When interstitial Na in orthorhombic Sb2Se3 in Pnma is calculated with r2SCAN+rVV10, the Bader charge of the Na atom (defect charge +1) is 0.84 e.
We ran r2SCAN+rVV10 on Na_Mo in 2H-MoTe2 and found that its Bader charge of the Na atom (defect charge +1) is 0.79 e and its Bader charge of the Na atom (defect charge -2) is 0.79 e.
We ran r2SCAN on Na_Mg in cubic MgSe8Zn7 in F-43m, No. 216 (atomically ordered alloy) and found that its Bader charge of the Na atom (defect charge -1) is 0.81 e.